DFT results

Calculations on Ni(acac) adsorbed on Al/Ni-terminated NiAl(110) precovered with 12.8 Al per nm² (0.94 nm² cell, acac: acetylacetonate) with rev-vdW-DF2 (remark: an adsorbed state may be short-lived) yield a closest Ni(ads)–Al(surf) contact of 2.33 angstrom, a closest O(ads)–Al(surf) contact of 1.77 angstrom, a Ni–C bond length in the adsorbate of 2.13 angstrom, a d_max(C-C) within the adsorbate of 1.53 angstrom and a r_max(C–O), adsorbate-internal bonds of 1.42 angstrom.